1. orthorhombic BaBF5 (Pmn21, no. 31): HSE06 a 5.004 angstrom, length of lattice vector b 8.608 angstrom, unit-cell edge length c 4.529 angstrom, crystallographic density D_x 4.139 g/cm^3, mean nearest-neighbor separation 1.768 angstrom, shortest nearest-neighbor distance 1.371 angstrom
2. tetragonal K2CdGeS4 (I-42m, no. 121): LDA (remark: doubtful) direction-averaged hole mass m_h (harmonic mean) 0.847 m0
3. monoclinic Ta2OsRu (C2, no. 5): PET-MAD-S 1.6 (machine-learned potential) mean atomic volume 15.9 Å³/atom
4. MnS2, neutral vacant S site (Va(S)) in a sheet, supercell of 36 atoms: r2SCAN (remark: doubtful) workfunction 5.82 eV
5. triclinic Sc4SiGe3O14 (P1, no. 1): SevenNet-0 (machine-learned potential) highest zone-center phonon frequency of the computed cell 1075 cm^-1, E_mix (ref. Sc2Si2O7 and Sc2Ge2O7, both P21/c) 2.939 meV/atom
6. Ni2V2O7 (C2/m): r2SCAN Ni–neighbour distance averaged over the 6 closest atoms 2.069 angstrom
7. RbTlS (P3m1): HSE06 calculated maximum bandgap in the neighbourhood of the Fermi energy 2.130 eV, calculated electronic gap between occupied and empty levels 2.130 eV
8. monoclinic Sc3ZrO6 (P21/m, no. 11), neutral vacant Sc site (Va(Sc)) (site 1 of 3), 40-atom supercell, elemental reference states: SevenNet-0 (machine-learned potential) defect formation energy 1.87 eV